According to evGW0@PBEsol, Ga3Al2P4Sb (space group Imm2) (+4.5% biaxial strain in the (001) plane) has a calculated bandgap of 1.16 eV.
According to r2SCAN0+SOC, NiOs2PdSn4Ta4 (space group I-4) (+1.5% (001) biaxial strain) has a calculated bandgap of 1.34 eV.
At the BEEF-vdW level, La3Y2GaO9 (space group P3m1) shows a calculated bandgap of 1.40 eV.
At the GW (G₀W₀@r2SCAN) level, C5H5BO4 (space group P21/c) (+2.4% (001) biaxial strain, out-of-plane dimension fixed) shows a calculated bandgap of 5.49 eV.
According to GW (G₀W₀@HSE06), AgCl3 (space group R-3m) has a calculated bandgap of 2.76 eV.
At the LDA level, C18H12N2S2 (space group P-1) shows a calculated bandgap of 0.38 eV.
At the PBEsol level, AsGa2N (space group R3m) (+1.6% (0001) biaxial strain) shows a calculated bandgap of 0.00 eV.
At the HSE06+D3(BJ) level, CdI2-type Te2Zr ([1-100] axis strained uniaxially by -1.6%) shows a calculated bandgap of 0.00 eV.
According to r²SCAN, V2MoAl (space group P42/mmc) has a calculated bandgap of 0.00 eV.
At the M06-HF level, Hg2MgTe5Zn2 (space group F222) shows a calculated bandgap of 5.81 eV.
According to HSE06, Al2TeO6 (space group P-31m) (-3% biaxial strain in the (11-20) plane) has a calculated bandgap of 4.20 eV.
According to HSE06, C2MoZr2 (space group P-6m2) (fixed Ti2MoC2 cell) has a calculated bandgap of 0.00 eV.
According to HSE06, Mo3Nb2Ta (space group I4/mmm) (I4/mmm configuration, 56% heteroatomic pairs) has a calculated bandgap of 0.00 eV.
According to r²SCAN, Ge3Pb (space group R3m) has a calculated bandgap of 0.00 eV.
According to PBEsol+SOC, Ni2Se4Si (space group Fd-3m) has a calculated bandgap of 0.00 eV.
At the HSE06 level, C3N6ScY (space group Cm) shows a calculated bandgap of 3.24 eV.